Computed values

| Compound | System | Theory | Remark | O 1s binding energy shift without final-state effects, relative to the O average in the defect-free film [eV] | Initial-state contribution to the O 1s binding energy shift, referenced to the same atom with no defect present [eV] |
|---|---|---|---|---|---|
| amorphous-phase InGaZnO₄ | O atom (bonded to 1 In, 1 Ga and 1 Zn; 2.77 Å from the defect) at an O vacancy holding one H (charge -1; as H on metal; the missing O was bonded to 2 Ga and 1 Zn; nearest metals Ga at 1.9 Å, Zn at 2.1 Å, Ga at 2.7 Å, Ga at 3.1 Å and Zn at 3.4 Å) | r2SCAN | not checked against measurements; a learned potential made the glass; it may ionize in a larger cell; metals trap two of the electrons, and in HSE06 such forms are almost never as stable as charge +1; without the cell's charged background, about 0.2 eV higher per unit of positive charge; with the core hole its sign may differ | -0.20 | -0.06 |